At the DFT (PBEsol) level, tetragonal V5W4Cr (#123) shows a density of states within about 0.2 eV of the Fermi level of 0.835 states/eV per atom, a shear modulus (Hill average) of 61.12 GPa, a Young's modulus (Hill average) of 169.9 GPa, an elastic constant C11 of 403.0 GPa, an elastic constant C12 of 183.9 GPa and an elastic constant C13 of 184.5 GPa.
According to DFT (PBEsol), a (100) film of PdAuAg (approximately 9 Å thick, indexed in the unit cell of the ordered structure) has a density of states within about 0.2 eV of the Fermi level of 0.369 states/eV per atom.
According to WC, tetragonal La4YAu5 (#123) has a density of states within about 0.2 eV of the Fermi level of 0.865 states/eV per atom.
According to r2SCAN meta-GGA, tetragonal CrCo3 (#139) has a density of states within about 0.2 eV of the Fermi level of 0.974 states/eV per atom, a mean Fermi velocity of 2.998 10⁵ m/s, a spin polarisation near the Fermi level of -16.41 % and a largest spin moment on one atom of 1.623 μB.